Computed values

Task: estimate the rVV10 result for VReS3Te [P3m1, no. 156] (lattice fixed to that of MoReS3Te).
Answer: DOS within ~0.2 eV of EF 0.760 states/eV per atom, spin polarization P close to the Fermi level -24.76 % and largest single-site spin moment (m_max) 0.637 Bohr magnetons

Task: estimate the HISS result for ZrTiAu [Imma, no. 74] (lattice fixed to that of ZrTiIr).
Answer: DOS within ~0.2 eV of EF 1.059 states/eV per atom